Compound & Symmetry & Case & Functional & Remark & Result \\
\hline
Ir (iridium) & #225 & free-standing 1.36 nm thick (110) film, 10-layer slab at 300 K, current in the [1-10] direction & RPBE on rescaled r²SCAN geometries & not checked against measurements & ballistic conductance per width 26.6 G₀/nm; ballistic conductance per cross-sectional area 1.50 ×10¹⁵ S/m²; ratio to the bulk's ballistic conductance per area 0.752; ratio to the bulk's conductivity (at the same constant relaxation time) 0.516 \\
NiSi2 (nickel disilicide) & #225 & free-standing 1.24 nm thick (111) film, conduction along [10-1] at 300 K, slab of 12 atomic layers cleaved to leave Si 0.78 Å above the underlying Ni plane on each face, ordered array of 8 H adatoms per nm² on the upper face & DFT-r2SCAN & not checked against measurements & ballistic conductance per width (Fermi level shifted by -0.2 eV) 7.50 G₀/nm; ballistic conductance per width (Fermi level shifted by -0.1 eV) 7.21 G₀/nm; ballistic conductance per width (Fermi level shifted by +0.1 eV) 8.25 G₀/nm; ballistic conductance per width (Fermi level shifted by +0.2 eV) 8.47 G₀/nm \\
Cu & Fm-3m & free-standing 1.24 nm thick (111) film, 6 atomic layers, with 9 F atoms/nm² adsorbed in an ordered layer on the top face, 300 K, current along [1-21] & DFT-r2SCAN & not checked against measurements & ballistic conductance per width (Fermi level shifted by -0.2 eV) 14.6 G₀/nm; ballistic conductance per width (Fermi level shifted by -0.1 eV) 15.2 G₀/nm; ballistic conductance per width (Fermi level shifted by +0.1 eV) 15.4 G₀/nm; ballistic conductance per width (Fermi level shifted by +0.2 eV) 15.9 G₀/nm \\
VSi2 (vanadium disilicide) & #180 & free-standing 0.35 nm thick (10-10) film, atomic layers: 5, termination: Si on both faces, as-cut spacing to next Si layer: 0.64 Å, temperature: 300 K, transport direction: [1-210] & PBEsol on rescaled r²SCAN geometries & not checked against measurements; functionals differ widely on its moments & ballistic conductance per width 3.61 G₀/nm; ballistic conductance per cross-sectional area 0.803 ×10¹⁵ S/m²; ratio to the bulk's ballistic conductance per area 1.87; ratio to the bulk's conductivity (at the same constant relaxation time) 3.82 \\
IrAl & #221 & free-standing 0.64 nm thick (110) film, 3-layer slab at 300 K, current in the [001] direction & DFT-r2SCAN & not checked against measurements & ballistic conductance per width 8.76 G₀/nm; ballistic conductance per cross-sectional area 1.07 ×10¹⁵ S/m²; ratio to the bulk's ballistic conductance per area 3.32; ratio to the bulk's conductivity (at the same constant relaxation time) 2.82 \\
CoSi (cobalt monosilicide) & #198 & free-standing 0.66 nm thick (100) film, 12 atomic layers, both surfaces Co/Si-terminated and cut 0.87 Å above the next Co/Si plane, T = 300 K, transport along the higher-conductivity in-plane <100> direction & PBEsol on rescaled r²SCAN geometries & not checked against measurements; functionals differ widely on its moments & ballistic conductance per width (Fermi level shifted by -0.2 eV) 2.85 G₀/nm; ballistic conductance per width (Fermi level shifted by -0.1 eV) 2.98 G₀/nm; ballistic conductance per width (Fermi level shifted by +0.1 eV) 3.57 G₀/nm; ballistic conductance per width (Fermi level shifted by +0.2 eV) 3.33 G₀/nm \\
Mo (molybdenum) & #229 & free-standing 1.78 nm thick (110) film, 8 atomic layers thick, top surface covered by an ordered hydrogen overlayer at 7.1 atoms nm⁻², T = 300 K, current ∥ [1-1-1] & PBEsol on rescaled r²SCAN geometries & not checked against measurements & ballistic conductance per width (Fermi level shifted by -0.2 eV) 26.1 G₀/nm; ballistic conductance per width (Fermi level shifted by -0.1 eV) 27.2 G₀/nm; ballistic conductance per width (Fermi level shifted by +0.1 eV) 28.5 G₀/nm; ballistic conductance per width (Fermi level shifted by +0.2 eV) 30.2 G₀/nm \\
RuAl (ruthenium aluminide) & #221 & free-standing 0.84 nm thick (110) film, 4-layer slab at 300 K, current in the [1-10] direction & RPBE on rescaled r²SCAN geometries & not checked against measurements; functionals differ widely on its moments & ballistic conductance per width 8.96 G₀/nm; ballistic conductance per cross-sectional area 0.813 ×10¹⁵ S/m²; ratio to the bulk's ballistic conductance per area 0.612; ratio to the bulk's conductivity (at the same constant relaxation time) 0.494 \\
RhAl (rhodium aluminide) & #221 & free-standing 0.21 nm thick (110) film, 1 ML, T = 300 K, I ∥ [1-10] & DFT-r2SCAN & not checked against measurements; magnetic here, unlike the bulk, perhaps spuriously & ballistic conductance per width 2.79 G₀/nm; ballistic conductance per cross-sectional area 1.03 ×10¹⁵ S/m²; ratio to the bulk's ballistic conductance per area 2.49; ratio to the bulk's conductivity (at the same constant relaxation time) 2.95; share of the ballistic conductance in the majority spin channel 63 % \\
MoP (molybdenum phosphide) & #187 & free-standing 0.84 nm thick (10-10) film, asymmetric slab of 6 atomic layers, ordered Cl adlayer of 9.7 atoms/nm² on the P-terminated top surface, T = 300 K, transport along [0001] & PBEsol on rescaled r²SCAN geometries & not checked against measurements; the adsorbed atoms are so close that they probably repel and overlap & ballistic conductance per width 8.07 G₀/nm; ballistic conductance per cross-sectional area 0.749 ×10¹⁵ S/m²; ratio to the bulk's ballistic conductance per area 0.988; ratio to the bulk's conductivity (at the same constant relaxation time) 0.537; ratio to the clean film's ballistic conductance (along the same crystal direction) 0.931 \\
CoSi2 (cobalt disilicide) & #225 & free-standing 1.84 nm thick (111) film, conduction along [1-21] at 300 K, slab of 18 atomic layers cleaved to leave Si 0.77 Å above the underlying Co plane on each face, ordered array of 8.2 F adatoms per nm² on the upper face & RPBE on rescaled r²SCAN geometries & not checked against measurements; partly reconstructed from the ideal cut & ballistic conductance per width (Fermi level shifted by -0.2 eV) 16.6 G₀/nm; ballistic conductance per width (Fermi level shifted by -0.1 eV) 16.3 G₀/nm; ballistic conductance per width (Fermi level shifted by +0.1 eV) 15.0 G₀/nm; ballistic conductance per width (Fermi level shifted by +0.2 eV) 13.8 G₀/nm \\
Al3Sc (scandium trialuminide) & #221 & free-standing 0.61 nm thick (100) film, 3 atomic planes, Al termination on each side, ordered N adsorption on the top surface at 6 atoms nm⁻², [011] transport at 300 K & DFT-r2SCAN & not checked against measurements & ballistic conductance per width (Fermi level shifted by -0.2 eV) 4.55 G₀/nm; ballistic conductance per width (Fermi level shifted by -0.1 eV) 3.65 G₀/nm; ballistic conductance per width (Fermi level shifted by +0.1 eV) 2.66 G₀/nm; ballistic conductance per width (Fermi level shifted by +0.2 eV) 2.76 G₀/nm \\
Ta (tantalum) & #229 & free-standing 0.5 nm thick (100) film, 3-layer slab at 300 K, current in the [001] direction & PBEsol + non-self-consistent spin-orbit coupling on rescaled r²SCAN geometries & not checked against measurements & ballistic conductance per width (Fermi level shifted by -0.2 eV) 8.35 G₀/nm; ballistic conductance per width (Fermi level shifted by -0.1 eV) 7.72 G₀/nm; ballistic conductance per width (Fermi level shifted by +0.1 eV) 4.27 G₀/nm; ballistic conductance per width (Fermi level shifted by +0.2 eV) 3.38 G₀/nm \\
NiAl & Pm-3m & free-standing 3.04 nm thick (110) film, 15 atomic layers, with 8.6 H atoms/nm² adsorbed in an ordered layer on the top face, 300 K, current along [1-10] & RPBE on rescaled r²SCAN geometries & not checked against measurements & ballistic conductance per width (Fermi level shifted by -0.2 eV) 27.2 G₀/nm; ballistic conductance per width (Fermi level shifted by -0.1 eV) 27.6 G₀/nm; ballistic conductance per width (Fermi level shifted by +0.1 eV) 28.1 G₀/nm; ballistic conductance per width (Fermi level shifted by +0.2 eV) 28.7 G₀/nm \\
TaAs (tantalum arsenide) & #109 & free-standing 0.59 nm thick (001) film, asymmetric slab of 4 atomic layers, Ta-terminated top surface, 300 K, transport along the higher-conductivity in-plane <100> direction & RPBE on rescaled r²SCAN geometries & not checked against measurements & ballistic conductance per width 4.70 G₀/nm; ballistic conductance per cross-sectional area 0.615 ×10¹⁵ S/m²; ratio to the bulk's ballistic conductance per area 15.2; ratio to the bulk's conductivity (at the same constant relaxation time) 10.8; share of the ballistic conductance in the majority spin channel 61 % \\
Co (cobalt) & #194 & free-standing 1.06 nm thick (10-10) film, conduction along [0001] at 300 K, 10 layers of atoms, each face ending in Co and cut 0.71 Å above the layer beneath & DFT-PBEsol & not checked against measurements & ballistic conductance per width (Fermi level shifted by -0.2 eV) 13.7 G₀/nm; ballistic conductance per width (Fermi level shifted by -0.1 eV) 13.7 G₀/nm; ballistic conductance per width (Fermi level shifted by +0.1 eV) 15.0 G₀/nm; ballistic conductance per width (Fermi level shifted by +0.2 eV) 15.2 G₀/nm \\
Ru (ruthenium) & #194 & free-standing 0.27 nm thick (11-20) film, 2-layer slab at 300 K, current in the [0001] direction & DFT-r2SCAN & not checked against measurements; magnetic here, unlike the bulk, perhaps spuriously; functionals differ widely on its moments & ballistic conductance per width (Fermi level shifted by -0.2 eV) 3.61 G₀/nm; ballistic conductance per width (Fermi level shifted by -0.1 eV) 3.45 G₀/nm; ballistic conductance per width (Fermi level shifted by +0.1 eV) 3.69 G₀/nm; ballistic conductance per width (Fermi level shifted by +0.2 eV) 4.40 G₀/nm \\
ZrN (zirconium nitride) & #225 & free-standing 0.49 nm thick (110) film, 3-layer slab at 300 K, current in the [001] direction & RPBE on rescaled r²SCAN geometries & not checked against measurements & ballistic conductance per width 3.49 G₀/nm; ballistic conductance per cross-sectional area 0.552 ×10¹⁵ S/m²; ratio to the bulk's ballistic conductance per area 0.536; ratio to the bulk's conductivity (at the same constant relaxation time) 0.243; share of the ballistic conductance in the majority spin channel 46 % \\
W (tungsten) & #229 & free-standing 0.67 nm thick (110) film, 3-layer slab at 300 K, current in the [001] direction & DFT-r2SCAN & not checked against measurements & ballistic conductance per width 11.0 G₀/nm; ballistic conductance per cross-sectional area 1.27 ×10¹⁵ S/m²; ratio to the bulk's ballistic conductance per area 1.45; ratio to the bulk's conductivity (at the same constant relaxation time) 1.14 \\
NiSi & Pnma & free-standing 1.67 nm thick (001) film, 24 atomic layers, both faces Si-terminated and cut 0.59 Å above the next Ni layer, 300 K, current along [010] & DFT-r2SCAN & not checked against measurements; a slightly lower magnetic state may exist & ballistic conductance per width (Fermi level shifted by -0.2 eV) 10.2 G₀/nm; ballistic conductance per width (Fermi level shifted by -0.1 eV) 10.3 G₀/nm; ballistic conductance per width (Fermi level shifted by +0.1 eV) 11.5 G₀/nm; ballistic conductance per width (Fermi level shifted by +0.2 eV) 11.2 G₀/nm \\
Rh & Fm-3m & free-standing 0.67 nm thick (110) film, 5 atomic layers, with 9.8 Cl atoms/nm² adsorbed in an ordered layer on the top face, 300 K, current along [001] & DFT-r2SCAN & not checked against measurements; magnetic here, unlike the bulk, perhaps spuriously; functionals differ widely on its moments; the adsorbed atoms are so close that they probably repel and overlap & ballistic conductance per width (Fermi level shifted by -0.2 eV) 11.3 G₀/nm; ballistic conductance per width (Fermi level shifted by -0.1 eV) 11.5 G₀/nm; ballistic conductance per width (Fermi level shifted by +0.1 eV) 11.9 G₀/nm; ballistic conductance per width (Fermi level shifted by +0.2 eV) 11.6 G₀/nm \\
Os (osmium) & #194 & free-standing 3.09 nm thick (10-10) film, conduction along [0001] at 300 K, 26 layers of atoms, each face ending in Os and cut 0.79 Å above the layer beneath & RPBE on rescaled r²SCAN geometries & not checked against measurements; functionals differ widely on its moments & ballistic conductance per width (Fermi level shifted by -0.2 eV) 43.8 G₀/nm; ballistic conductance per width (Fermi level shifted by -0.1 eV) 42.8 G₀/nm; ballistic conductance per width (Fermi level shifted by +0.1 eV) 40.2 G₀/nm; ballistic conductance per width (Fermi level shifted by +0.2 eV) 41.2 G₀/nm \\
TiN (titanium nitride) & #225 & free-standing 0.64 nm thick (100) film, 3 atomic layers thick, top surface covered by an ordered hydrogen overlayer at 5.6 atoms nm⁻², T = 300 K, current ∥ [011] & PBEsol on rescaled r²SCAN geometries & not checked against measurements & ballistic conductance per width 7.61 G₀/nm; ballistic conductance per cross-sectional area 0.935 ×10¹⁵ S/m²; ratio to the bulk's ballistic conductance per area 0.737; ratio to the bulk's conductivity (at the same constant relaxation time) 0.666; ratio to the clean film's ballistic conductance (along the same crystal direction) 0.782 \\
CuAl2 (copper dialuminide) & #140 & free-standing 1.84 nm thick (110) film, [001] transport at 300 K, 17-atomic-layer slab with two Al-terminated surfaces, each cleaved 1.35 Å above the underlying Al layer, top side carrying an ordered H adlayer of 4.9 × 10¹⁴ atoms/cm² & RPBE on rescaled r²SCAN geometries & not checked against measurements & ballistic conductance per width (Fermi level shifted by -0.2 eV) 16.3 G₀/nm; ballistic conductance per width (Fermi level shifted by -0.1 eV) 16.7 G₀/nm; ballistic conductance per width (Fermi level shifted by +0.1 eV) 17.2 G₀/nm; ballistic conductance per width (Fermi level shifted by +0.2 eV) 16.0 G₀/nm \\
NbP (niobium phosphide) & #109 & free-standing 0.44 nm thick (112) film, 4-atomic-layer slab, asymmetrically terminated, topmost layer Nb, 300 K, J ∥ [1-10] & PBEsol on rescaled r²SCAN geometries & not checked against measurements; very sensitive to the Fermi level & ballistic conductance per width (Fermi level shifted by -0.2 eV) 2.54 G₀/nm; ballistic conductance per width (Fermi level shifted by -0.1 eV) 1.54 G₀/nm; ballistic conductance per width (Fermi level shifted by +0.1 eV) 1.26 G₀/nm; ballistic conductance per width (Fermi level shifted by +0.2 eV) 2.30 G₀/nm \\
MoSi2 (molybdenum disilicide) & #139 & free-standing 0.78 nm thick (001) film, conduction along [110] at 300 K, slab of 6 atomic layers cleaved to leave Si 1.29 Å above the underlying Mo plane on each face, ordered array of 9.7 H adatoms per nm² on the upper face & DFT-r2SCAN & not checked against measurements & ballistic conductance per width (Fermi level shifted by -0.2 eV) 4.87 G₀/nm; ballistic conductance per width (Fermi level shifted by -0.1 eV) 4.77 G₀/nm; ballistic conductance per width (Fermi level shifted by +0.1 eV) 6.13 G₀/nm; ballistic conductance per width (Fermi level shifted by +0.2 eV) 5.84 G₀/nm \\
PtAl & #198 & free-standing 1.46 nm thick (100) film, at 300 K, transport along the less conducting in-plane <100> axis, 12 atomic layers thick, two Al/Pt surfaces each cut 0.92 Å above the adjacent Al/Pt layer & PBEsol + non-self-consistent spin-orbit coupling on rescaled r²SCAN geometries & not checked against measurements & ballistic conductance per width (Fermi level shifted by -0.2 eV) 4.09 G₀/nm; ballistic conductance per width (Fermi level shifted by -0.1 eV) 4.54 G₀/nm; ballistic conductance per width (Fermi level shifted by +0.1 eV) 4.75 G₀/nm; ballistic conductance per width (Fermi level shifted by +0.2 eV) 5.36 G₀/nm \\
WSi2 (tungsten disilicide) & #139 & free-standing 0.68 nm thick (110) film, 3 atomic layers thick, top surface covered by an ordered fluorine overlayer at 5.6 atoms nm⁻², T = 300 K, current ∥ [1-1-1] & RPBE on rescaled r²SCAN geometries & not checked against measurements & ballistic conductance per width (Fermi level shifted by -0.2 eV) 3.48 G₀/nm; ballistic conductance per width (Fermi level shifted by -0.1 eV) 5.15 G₀/nm; ballistic conductance per width (Fermi level shifted by +0.1 eV) 4.36 G₀/nm; ballistic conductance per width (Fermi level shifted by +0.2 eV) 4.10 G₀/nm \\
TaN & P-6m2 & free-standing 0.76 nm thick (10-10) film, 6 atomic layers, unlike faces with the top one Ta-terminated, 300 K, current along [1-210] & PBEsol on rescaled r²SCAN geometries & not checked against measurements & ballistic conductance per width 6.27 G₀/nm; ballistic conductance per cross-sectional area 0.640 ×10¹⁵ S/m²; ratio to the bulk's ballistic conductance per area 13.8; ratio to the bulk's conductivity (at the same constant relaxation time) 15.2 \\
RhSi & Pnma & free-standing 0.31 nm thick (010) film, 2 atomic layers, 300 K, current along [100] & PBEsol + non-self-consistent spin-orbit coupling on rescaled r²SCAN geometries & not checked against measurements; very sensitive to the Fermi level & ballistic conductance per width (Fermi level shifted by -0.2 eV) 2.54 G₀/nm; ballistic conductance per width (Fermi level shifted by -0.1 eV) 2.41 G₀/nm; ballistic conductance per width (Fermi level shifted by +0.1 eV) 1.65 G₀/nm; ballistic conductance per width (Fermi level shifted by +0.2 eV) 2.22 G₀/nm \\
Nb & Im-3m & free-standing 2.35 nm thick (110) film, 10 atomic layers, 300 K, current along [1-1-1] & DFT-r2SCAN & not checked against measurements & ballistic conductance per width 44.6 G₀/nm; ballistic conductance per cross-sectional area 1.47 ×10¹⁵ S/m²; ratio to the bulk's ballistic conductance per area 0.795; ratio to the bulk's conductivity (at the same constant relaxation time) 0.653 \\
TiSi2 (titanium disilicide) & #70 & free-standing 1.24 nm thick (010) film, a < b < c setting, 18 atomic planes, Si-terminated top and bottom, as-cut spacing of 0.72 Å to the next Ti plane, 300 K, I ∥ [10-1] & PBEsol on rescaled r²SCAN geometries & not checked against measurements & ballistic conductance per width 7.32 G₀/nm; ballistic conductance per cross-sectional area 0.461 ×10¹⁵ S/m²; ratio to the bulk's ballistic conductance per area 0.787; ratio to the bulk's conductivity (at the same constant relaxation time) 0.549 \\